Task: estimate the r2SCAN result for a sheet of Sr2TeBr2 (R-3m) (1 layer).
Answer: ionization potential 6.12 eV

Task: estimate the PBEsol result for a (11-20)-oriented surface of trigonal BaOsCoO6 (P312, no. 149) (7.6-Å-thick slab) (remark: doubtful).
Answer: ionization potential 5.74 eV

Task: estimate the HSE06 result for a (11-20)-oriented surface of hexagonal KZnP (P-6m2, no. 187) (6.0-Å-thick slab).
Answer: ionization potential 4.07 eV

Q: What does vdW-DF3-opt1 give for a (110)-oriented surface of cubic K2Pt (Fm-3m, no. 225) (10.6-Å-thick slab)?
A: The ionization potential is 3.33 eV.

Q: What does PBEsol+D3(BJ) give for a sheet of SbSeCl (P21/m) (1 layer)?
A: The ionization potential is 6.08 eV.

Q: What does SG4 give for a (001)-oriented surface of cubic IrPTe (P2_13, no. 198) (9.0-Å-thick slab)?
A: The ionization potential is 4.76 eV.

Q: What does HSEsol give for a (010)-oriented surface of monoclinic CsRbHOCl (Cm, no. 8) (12.9-Å-thick slab)?
A: The ionization potential is 4.66 eV.

Task: estimate the PBEsol result for a (010)-oriented surface of orthorhombic-II HfO2 (9.9-Å-thick slab).
Answer: ionization potential 7.27 eV